Computed values

At the DFT-PBEsol level, zinc metavanadate (#5) (-1% [100] uniaxial strain) shows an energy relative to the unstrained cell of 0.230 meV/atom and a uniaxial stress, positive in tension of -0.316 GPa.
According to DFT (r2SCAN), ZnGaAsS (#160) (+1.6% (0001) biaxial strain, out-of-plane dimension fixed) has an energy relative to the unstrained cell of 6.027 meV/atom and a mean in-plane stress, positive in tension of 2.733 GPa.
At the rVV10 level, Si2H2Cl4 (P21/c) (+1.5% uniaxial strain along [001]) shows an energy relative to the unstrained cell of 0.113 meV/atom and a uniaxial stress, positive in tension of 0.107 GPa.
At the DFT (r2SCAN) level, Cs2HI (P4/mbm) (+1% biaxial strain in the (001) plane, other dimensions held) shows an energy relative to the unstrained cell of 0.510 meV/atom and a mean in-plane stress, positive in tension of 0.229 GPa.
At the DFT-PBEsol level, LaTeSe2O (P4/nmm) (+2.25% biaxial strain in the (001) plane, other dimensions held) (remark: doubtful) shows an energy relative to the unstrained cell of 13.41 meV/atom.
According to PET-OMAD-S (machine-learned potential), Cs3Na6SbAs2O12 (I222) (+3% shear strain between [010] and [001]) has an energy relative to the unstrained cell of 0.729 meV/atom and a shear stress of 0.459 GPa.
At the rev-vdW-DF2 level, WMo2S2Se4 (#8) (biaxially strained by -3.6% in the (001) plane) shows an energy relative to the unstrained cell of 22.75 meV/atom and a mean in-plane stress, positive in tension of -5.536 GPa.
At the rev-vdW-DF2 level, Hf2Sn3S2Se8 (#156) (+4.5% (0001) biaxial strain, out-of-plane dimension fixed) (remark: doubtful: two programs disagree under rev-vdW-DF2) shows an energy relative to the unstrained cell of 38.86 meV/atom.
At the DFT-PBEsol level, Mg2Ir2Ga3 (#12) (+2.4% (001) biaxial strain, out-of-plane dimension fixed) (remark: doubtful) shows an energy relative to the unstrained cell of 11.76 meV/atom.
At the DFT-PBEsol level, orthorhombic dibismuth triselenide (+1.5% (001) biaxial strain, out-of-plane dimension fixed) shows an energy relative to the unstrained cell of 2.692 meV/atom and a mean in-plane stress, positive in tension of 1.040 GPa.
At the PET-OMat-S (machine-learned potential) level, Tl2AsBi (#122) (biaxially strained by +2.4% in the (110) plane) shows an energy relative to the unstrained cell of 7.899 meV/atom and a mean in-plane stress, positive in tension of 1.362 GPa.
According to CHGNet 0.3.0 (machine-learned potential), Ti2ZnN (P63/mmc) (+2% biaxial strain in the (0001) plane) has an energy relative to the unstrained cell of 5.867 meV/atom and a mean in-plane stress, positive in tension of 3.380 GPa.